Computed values

formula; theory; remark; result
P_Si in TaSi2(10-12) (Si-terminated, top-plane site); BEEF-vdW on rescaled rev-vdW-DF2 geometries; the same calculation in rev-vdW-DF2 missed its lab check on pure metals; "energy change on replacing one silicon atom with phosphorus drawn from gaseous PH3 less 3/2 H2, the removed atom going to solid silicon -0.98 eV; ΔE_seg (this site minus the equivalent site at 4.2 Å depth) -0.77 eV"
Mo/Si-terminated tetragonal MoSi2(110) with one Mo atom at 2.3 Å depth replaced by W; r²SCAN+rVV10 on rescaled rev-vdW-DF2 geometries; the same calculation in rev-vdW-DF2 missed its lab check on pure metals; "substitution energy E_sub (W on the Mo site, elemental solid reference states) 0.48 eV; ΔE_seg (this site minus the equivalent site at 4.6 Å depth) 0.02 eV"